First-principles data

wurtzite ZnO(0001) surface hydroxylated with 5.6 OH/nm² at bridging sites, reaction HfCl4 → HfCl3* + Cl* at a full inhibitor layer of (dimethylamino)trimethylsilane (bound by SiMe3(NMe2) + H* → SiC3H9* + C2H7N; 2.8 per nm²), supercell area of 1.44 nm²
functional: r²SCAN+rVV10
remark: the polar slab has an unscreened field
Bader charge of the reacting Zn atom at the transition state: 1.30 e
Bader charge of the reacting O atom at the transition state: -1.26 e
Bader charge of the reacting Hf atom at the transition state: 2.43 e
Bader charge of the reacting Cl atom at the transition state: -0.67 e